Calculated properties

| Compound | Space group | System | Theory | Remark | Top optical phonon [cm-1] |
|---|---|---|---|---|---|
| Ge2MnReO6 | Fm-3m | - | CHGNet 0.3.0 (machine-learned potential) | without LO-TO splitting | 862 |
| AmCl2 | #14 | - | r2SCAN | doubtful; without LO-TO splitting | 219 |
| GdYP2 | R-3m | - | PET-OMat-S (machine-learned potential) | without LO-TO splitting | 292 |
| BeSc2SiN4 | #121 | - | PBEsol | without LO-TO splitting | 751 |
| TiCoGa2 | Cmcm | - | PET-OMat-S (machine-learned potential) | without LO-TO splitting | 279 |
| Zr3P4 | #220 | - | SevenNet-l3i5 (machine-learned potential) | without LO-TO splitting | 297 |
| Ag2B2S2TeSe | #5 | - | MACE-MPA-0 (machine-learned potential) | doubtful: it relaxed to a cell whose proportions differ from the given one's by over 8%; without LO-TO splitting | 627 |
| TaNbAs2 | #44 | under biaxial strain of -2.4% in the (001) plane | PET-OMat-S (machine-learned potential) | without LO-TO splitting | 285 |
| CsSnH | P21/m | - | r2SCAN | without LO-TO splitting | 1544 |
| NiCu4Ag2In2 | #12 | - | PBEsol | without LO-TO splitting | 210 |
| Hf2Sn | #139 | - | MACE-MPA-0 (machine-learned potential) | without LO-TO splitting | 120 |
| C4H12Br6O4Ta2 | P-1 | at 1.5 GPa | r2SCAN+D3(BJ) | without LO-TO splitting | 3186 |
| Zr2FeZn3 | #194 | - | MACE-MPA-0 (machine-learned potential) | without LO-TO splitting | 257 |
| Rb2KHg3Bi2 | #166 | - | MACE-MPA-0 (machine-learned potential) | without LO-TO splitting | 93 |
| C28H20N2O4 | #15 | under 3 GPa | rVV10 | without LO-TO splitting | 3206 |
| AuCuZn2 | #59 | under biaxial strain of -2.4% in the (001) plane | PET-OMat-S (machine-learned potential) | without LO-TO splitting | 213 |
| Y2Sb | #129 | - | HSE06 | without LO-TO splitting | 195 |
| LaWO4 | #65 | - | PBEsol | without LO-TO splitting | 784 |
| Cs2LiNF6 | #225 | - | r2SCAN | without LO-TO splitting | 452 |
| LiNbRuSi | #216 | - | PBEsol | without LO-TO splitting | 470 |
| MgZn5Se4Te2 | #157 | - | SevenNet-l3i5 (machine-learned potential) | without LO-TO splitting | 250 |
| Pb2TeS | #123 | - | r2SCAN | without LO-TO splitting | 86 |
| HfNb11 | #71 | - | MACE-MPA-0 (machine-learned potential) | without LO-TO splitting | 190 |
| Pt5Al | Cmmm | - | PBEsol | without LO-TO splitting | 253 |